Computed values

We ran r2SCAN on rhombohedral In3Al2AsSb4 (R3m, No. 160) and found that its lattice parameter a is 4.465 Å, its lattice parameter c is 54.62 Å, its density ρ is 5.072 g/cm³ and its average distance from each atom to its closest neighbor is 2.672 Å.
When tetragonal YHfNi (P4/nmm, No. 129) is calculated with r2SCAN, the lattice parameter a is 4.494 Å, the lattice parameter c is 6.385 Å, the density ρ is 8.398 g/cm³ and the average distance from each atom to its closest neighbor is 2.612 Å.
When trigonal MgLaNi2P2 (P-3m1, No. 164) (-0.5% (11-20) biaxial strain) is calculated with r2SCAN, the lattice parameter a is 3.962 Å, the lattice parameter c is 6.992 Å, the density ρ is 5.960 g/cm³, the average distance from each atom to its closest neighbor is 2.471 Å, the min. La–1NN distance is 3.034 Å and the longest La–neighbour distance in the first coordination sphere is 3.496 Å.
We ran r2SCAN on LaCuZnGa2 (I-4m2) and found that its lattice parameter a is 4.287 Å, its lattice parameter c is 10.30 Å, its density ρ is 7.146 g/cm³ and its average distance from each atom to its closest neighbor is 2.666 Å.
When tetragonal LaTaSbO (P4/nmm, No. 129) is calculated with PBEsol, the lattice parameter a is 4.083 Å, the lattice parameter c is 9.959 Å, the density ρ is 9.154 g/cm³ and the average distance from each atom to its closest neighbor is 2.599 Å.
When wurtzite cadmium(II) sulfide (P6_3mc, No. 186) is calculated with r2SCAN, the lattice parameter a is 4.164 Å, the lattice parameter c is 6.765 Å, the density ρ is 4.723 g/cm³, the average distance from each atom to its closest neighbor is 2.544 Å, the min. S–1NN distance is 2.544 Å and the longest S–neighbour distance in the first coordination sphere is 2.550 Å. In the lab, it shows a = 4.135 Å (300 K) and a density of 4.8 g/cm³ (greenockite, specific gravity of mineral).
When orthorhombic BaAuAgSn2 (F222, No. 22) is calculated with PBEsol, the lattice parameter a is 6.793 Å, the b is 6.761 Å, the lattice parameter c is 11.28 Å, the density ρ is 8.712 g/cm³, the average distance from each atom to its closest neighbor is 2.946 Å and the mean Sn–neighbor distance (5 nearest neighbors) is 2.788 Å.
We ran r2SCAN on rhombohedral Zn4S3Te (R3m, No. 160) and found that its lattice parameter a is 3.942 Å, its lattice parameter c is 38.66 Å, its density ρ is 4.646 g/cm³ and its average distance from each atom to its closest neighbor is 2.363 Å.
When orthorhombic Ti2V (Cmcm, No. 63) is calculated with r2SCAN, the lattice parameter a is 8.144 Å, the b is 5.162 Å, the lattice parameter c is 4.520 Å, the density ρ is 5.127 g/cm³ and the average distance from each atom to its closest neighbor is 2.635 Å.
We ran r2SCAN on trigonal VTiSiC3 (P3m1, No. 156) and found that its lattice parameter a is 3.162 Å, its lattice parameter c is 8.027 Å, its density ρ is 3.893 g/cm³, its average distance from each atom to its closest neighbor is 1.924 Å, its min. Ti–1NN distance is 2.003 Å and its longest Ti–neighbour distance in the first coordination sphere is 2.111 Å.
When rhombohedral Sn4SSeTe2 (R3m, No. 160) (+3.6% (11-20) biaxial strain) is calculated with r2SCAN, the lattice parameter a is 4.430 Å, the lattice parameter c is 45.11 Å, the density ρ is 5.626 g/cm³ and the out-of-plane strain normal to (11-20) is -2.009 %.
When orthorhombic La2NiZn (Amm2, No. 38) (+3% (001) biaxial strain) is calculated with r2SCAN, the lattice parameter a is 4.700 Å, the b is 4.038 Å, the lattice parameter c is 10.98 Å, the density ρ is 6.403 g/cm³, the average distance from each atom to its closest neighbor is 2.790 Å and the min. Ni–1NN distance is 2.661 Å.